Computed values

r²SCAN+SOC run on C2PbSeTi4 (space group No. 187) finished: electronic density of states near the Fermi level (within about 0.2 eV) = 0.451 states/eV per atom
MS2 run on C3Ge3Pb4 (space group No. 160) finished: electronic density of states near the Fermi level (within about 0.2 eV) = 0.352 states/eV per atom
rVV10 run on C3H9In (space group No. 86) finished: me* = 1.38 m₀
MACE-MPA-0 (machine-learned potential) run on Co4FeNi12Pt (space group No. 2), +2% uniaxial deformation along [100] finished: volume per atom = 11 Å³ per atom
r²SCAN+D3(BJ) run on C4H7I2NS2 (space group No. 9) finished: average high-frequency dielectric constant = 3.586, static refractive index n(0) averaged over directions = 1.894
r²SCAN+rVV10 run on IrNi3Si4Zr2 (space group No. 115) finished: electronic density of states near the Fermi level (within about 0.2 eV) = 0.351 states/eV per atom
PBEsol+DMFT run on Ba2CoN2Zn (space group No. 47) finished: largest paramagnetic-state d-shell local moment at long times = 1.455 μ_B, maximum instantaneous local moment of a d shell = 1.886 μ_B, quasiparticle mass enhancement = 5.864
optB86b-vdW run on Ag2Pd5S (space group No. 107) finished: electronic density of states near the Fermi level (within about 0.2 eV) = 0.425 states/eV per atom
HSE06 run on Ga5RuU (space group No. 123), under +3.6% shear between [110] and [001] (remark: not the ground state) finished: electronic density of states near the Fermi level (within about 0.2 eV) = 0.321 states/eV per atom, spin polarization near the Fermi level = -17.16 %, largest atomic spin magnetic moment = 1.841 μ_B
PBEsol run on ordered AlP0.5Sb0.5 (space group No. 26) finished: orientationally averaged effective hole mass (harmonic average) = 0.309 m₀
LDA run on Hg3ZnSTe3 (space group R3m) (remark: doubtful: it includes the strain energy of another functional's geometry) finished: formation energy from the elements = -0.2 eV atom⁻¹
EAM (force field) run on Ag2Co6FeNi (space group No. 38) finished: bulk modulus K = 150 GPa
r2SCAN run on plutonium(III) oxysulfide (Pu2O2S) (space group No. 164) finished: formation energy from the elements = -3.2 eV atom⁻¹
HSE06+D3 run on C16H8F6O6S2 (space group No. 2), at a pressure of 1.5 GPa finished: calculated minimum direct band gap = 2.590 eV
LDA+U run on CoN2O8Sr2 (space group No. 12) finished: largest atomic spin magnetic moment = 2.592 μ_B
PBEsol run on Al4Co5 (space group No. 139) finished: electronic density of states near the Fermi level (within about 0.2 eV) = 1.033 states/eV per atom, spin polarization near the Fermi level = -48.70 %, largest atomic spin magnetic moment = 1.142 μ_B
PBEsol run on GeNi3PdRu2Si2 (space group No. 40), at a pressure of 6 GPa finished: calculated VBM–CBM gap = 0.0 eV
r²SCAN+D4 run on BGaN2 (space group No. 187) finished: volume per atom = 13 Å³ per atom
MACE-MPA-0 (machine-learned potential) run on CuFeNi2Pt (space group No. 6), ordered, space group Pm, 47% unlike pairs finished: volume per atom = 13 Å³ per atom
PBEsol run on GaIn6Sb7 (space group No. 146) finished: formation energy from the elements = -0.1 eV atom⁻¹
mBEEF run on CsKLaBiTe4 (space group P2/m) (remark: doubtful) finished: orientationally averaged effective hole mass (harmonic average) = 0.658 m₀
r2SCAN run on ZrTe (space group P-6m2), +3% uniaxial strain along [1-100], other dimensions held (remark: doubtful: the average over energy may be far from the value at the Fermi level itself, and can even change the other way) finished: electronic density of states near the Fermi level (within about 0.2 eV) = 0.149 states/eV per atom
r2SCAN run on ordered PbSnS1.5Se0.5 (space group No. 166) finished: volume per atom = 26 Å³ per atom
r2SCAN run on Cu2HgS2SeSiTe (space group No. 1) finished: formation energy from the elements = -0.4 eV atom⁻¹
HSE06 run on ordered Cd0.875Hg0.125S0.875Se0.125 (space group No. 160) (remark: doubtful: it includes the strain energy of another functional's geometry) finished: formation energy from the elements = -0.7 eV atom⁻¹
PBEsol+U+SOC run on CeIn3Y2 (space group No. 123) finished: magnetization M = 0.1 Bohr magnetons per atom
PBEsol run on AgBa2F2LiTe2 (space group No. 115), under +6.75% shear between [001] and [100] finished: median optical excitation energy = 4.782 eV, total energy per atom referenced to zero strain = 10.00 meV/atom, tangential stress = 1.990 GPa
PBEsol run on HgIn4As4Se (space group R3m), +2.25% shear strain between [0001] and [1-100] finished: calculated VBM–CBM gap = 0.0 eV
HSE06 run on Al6MnZn2 (space group No. 190) finished: electronic density of states near the Fermi level (within about 0.4 eV) = 0.348 states/eV per atom, spin polarization near the Fermi level = -9.71 %, largest atomic spin magnetic moment = 3.720 μ_B
DSH run on F6Fr2Ni (space group No. 225), (001) plane strained biaxially by +1.5%, remaining dimensions unchanged finished: calculated VBM–CBM gap = 8.3 eV
HSE06 run on beta-cristobalite SiO2 (space group I-42d), -2.4% biaxial strain in the (100) plane finished: me* = 0.54 m₀ [lab value: SiO2 (amorphous): electron mass 0.5 m_e (film, tunnelling effective mass, thermally grown thin oxide, Fowler-Nordheim tunnelling)]
PET-OMat-S (machine-learned potential) run on MnCd2 (space group P4/mmm) (remark: not the ground state; without LO-TO splitting) finished: highest-frequency Γ mode without LO–TO splitting = 206 cm⁻¹